With B3LYP-D4/C-PCM, we obtain for the intermediate in the aqueous cleavage of the Ge-O bond of Ge(OH)3-OSiH3 (a cluster model of SiGe's oxide) by HF2⁻ (1 further explicit water, etchant at 1 mol/L, associative path; at this point: adduct) a Ge–O_LG distance (LG: leaving group) of 1.794 Å, an internuclear separation R(Ge–F) of the new bond of 1.884 Å and a new bond–leaving group bond angle of 90 degrees.